rev-vdW-DF2 gives SiH3SiH2/Ru(0001) with 2.5 acac nm⁻² preadsorbed (1.59 nm² cell, acac: acetylacetonate) (remark: an adsorbate has partly split) a shortest Si-Ru distance (adsorbate Si, surface Ru) of 2.33 Å, a shortest H-Ru distance (adsorbate H, surface Ru) of 1.68 Å, a largest Si-H bond length inside the adsorbate of 1.85 Å and a d(Si–Si) in the adsorbate of 2.83 Å.